Simulation summary

Sr2SiGeO6 in P4/mmm, No. 123, superlattice with a 1 + 1 repeat / HSE / 589 nm reflectivity: 9.963 % / 589 nm refractive index: 1.922 / extinction coefficient κ (λ = 589 nm): 0.000 / 193 nm refractive index: 2.039 / extinction coefficient κ (λ = 193 nm): 0.184
CuAl2-type Ta2Ni / GGA-PBEsol / 589 nm reflectivity: 61.06 % / 589 nm refractive index: 3.312 / 193 nm refractive index: 1.469
Mo4Rh2CoNi in Pmm2, No. 25, superlattice with a 1 + 1 repeat / GGA-PBEsol / 589 nm reflectivity: 63.94 % / 589 nm refractive index: 4.684 / extinction coefficient κ (λ = 589 nm): 4.432 / 193 nm refractive index: 0.998 / extinction coefficient κ (λ = 193 nm): 2.777
BaAu2Al2 in P4/nmm, No. 129 / OFR2 / 589 nm reflectivity: 66.72 % / extinction coefficient κ (λ = 589 nm): 3.796 / 193 nm refractive index: 0.971 / extinction coefficient κ (λ = 193 nm): 1.716
TiSeS in P-4m2, No. 115, superlattice with a 2 + 2 repeat / r²SCAN / 589 nm reflectivity: 35.54 % / 589 nm refractive index: 2.473 / extinction coefficient κ (λ = 589 nm): 1.812 / 193 nm refractive index: 1.026 / extinction coefficient κ (λ = 193 nm): 1.562
iron disilicide in P4/mmm, No. 123 / r²SCAN / 589 nm reflectivity: 46.16 % / 589 nm refractive index: 4.026 / extinction coefficient κ (λ = 589 nm): 2.157 / 193 nm refractive index: 2.421 / extinction coefficient κ (λ = 193 nm): 3.164 [lab value: FeSi2 (phase not stated): refractive index = 5.5 (at 1000 nm, 298 K, approximate)]
FeRuSi4 in P4/mmm, No. 123, superlattice with a 1 + 1 repeat / r²SCAN / 589 nm reflectivity: 42.24 % / 589 nm refractive index: 3.911 / extinction coefficient κ (λ = 589 nm): 1.721 / 193 nm refractive index: 2.681 / extinction coefficient κ (λ = 193 nm): 2.881
LaYAl2O6 in P4/mmm, No. 123, superlattice with a 1 + 1 repeat / GW (G0W0@HSE06) / 589 nm reflectivity: 10.81 % / 589 nm refractive index: 1.980 / extinction coefficient κ (λ = 589 nm): 0.000
titanium(IV) selenide in Fd-3m, No. 227 / GGA-PBEsol / 589 nm reflectivity: 32.86 % / 589 nm refractive index: 2.124 / extinction coefficient κ (λ = 589 nm): 1.702 / 193 nm refractive index: 0.934 / extinction coefficient κ (λ = 193 nm): 1.298 [lab value: TiSe2 (P-3m1): refractive index = 5.92]